Calculated properties

r2SCAN+rVV10 gives rhombohedral AlBiO3 (No. 161) a magnetic moment of 0.0 Bohr magnetons per atom.